Simulation summary

| crystal | symmetry | case | method | remark | result |
|---|---|---|---|---|---|
| C | Fd-3m, no. 227 | titanium impurity on a carbon site at a pure-edge Lomer dislocation, Burgers vector 1/2⟨110⟩, line along ⟨110⟩, glide plane (001), core structure: 5/7 ring, one defect per 10.1 Å of line | DFT-r2SCAN | the crystal between the cell's cores is strongly sheared | nearest-neighbor distance of Ti in bulk, q = 0 1.80 angstrom; q_Löwdin(Ti), bulk, defect charge 0 0.89 e; relaxation volume Ω_rel in the bulk for charge state 0 11.4 Å³ |
| Pt | Fm-3m, no. 225 | Ti solute substituting for Pt at the edge dislocation with Burgers vector 1/2⟨110⟩, Burgers vector 1/2⟨110⟩, line along ⟨112⟩, glide plane (111), one defect per 9.6 Å of line | DFT-PBEsol | - | shortest interatomic distance to Ti in the bulk crystal 2.73 angstrom; net charge on the titanium atom from Löwdin population analysis, in the bulk 0.35 e |